First-principles data

Crystal, Symmetry, System, Functional, Remark, Result, experimental value
Cu2CdSnSeTe3, Cm, -, MACE-MPA-0 (machine-learned potential), -, Hill shear modulus 15.49 GPa; E_Hill 41.49 GPa; νH 0.339; polycrystalline longitudinal elastic wave velocity vl 3.333 km/s; polycrystalline transverse sound velocity 1.645 km/s; Debye temperature from elastic constants 177.5 K, -
SrCaPt2O6, C2/m, -, r2SCAN meta-GGA, -, Debye temperature from elastic constants 437.3 K, -
Y3C2, R-3m, -1.6% biaxial strain in the (11-20) plane, SevenNet-0 (machine-learned potential), -, average volume per atom 20 Å^3/atom, -
CoNi, R-3m, -, PBEsol+SOC, doubtful: it includes the strain energy of another functional's geometry, relative total energy (P4/nmm phase taken as zero) 8.48 meV/atom, -
chalcopyrite ZnSiP2, I-42d, -0.8% biaxial strain in the (110) plane, revPBE0, -, computed smallest valence-to-conduction band gap at the same k-point 2.632 eV, "unstrained ZnSiP2 (I-42d): smallest direct gap 2.96 eV (300 K, electroreflectance)"
Hf4Ta4MnRu7, P-43m, -, r2SCAN meta-GGA, -, heat of formation -0.6 eV/atom, -
CsIrS2, P63/mmc, -, DFT (PBEsol), -, heat of formation -0.7 eV/atom, -
BaSrZrTaO6, P42/mmc, -, HSE06 hybrid DFT, -, density of states within about 0.4 eV of the Fermi energy 0.173 states/eV per atom, -
TaCoNi2, Amm2, (001)-plane biaxial strain: +3%, WC, -, density of states within about 0.2 eV of the Fermi energy 0.478 states/eV per atom, -
MnPtCuAl, F-43m, spins parallel, DFT-LDA, -, computed VBM–CBM gap 0.0 eV, -
MnRh2Pd6, C2/m, -, SevenNet-0 (machine-learned potential), not the ground state; without LO-TO splitting, highest-frequency Γ mode without LO–TO splitting 182 cm^-1, -
SrCd2Sn2, P21/m, -, DFT (PBEsol), -, Debye temperature from elastic constants 187.3 K, -